DFT results

With DFT-PBEsol, we obtain for InGaN<sub>2</sub> (No. 156) a volume of 13.4 Å³/atom.
With SCAN, we obtain for zinc blende indium phosphide a calculated smallest direct gap of 0.989 eV. Experiment gives it a band gap of 1.29 eV (zinc-blende).
Calculations on rock salt yttrium monosulfide (-0.8% biaxial strain in the (001) plane) with DFT-PBEsol yield a density of states within about 0.2 eV of the Fermi level of 0.428 states/eV per atom, a mean Fermi velocity of 9.117 10⁵ m/s, a Drude plasma energy (mean over directions) of 7.058 eV, a Drude plasma energy (in the basal plane) of 7.083 eV, a Drude plasma energy (along c) of 7.006 eV and a resistivity times mean free path, ρλ (mean over directions) of 9.595 10⁻¹⁶ Ω m².
Calculations on KLi2Sb (Fm-3m) with DFT-PBEsol (remark: without LO-TO splitting) yield a top optical phonon of 249 cm-1.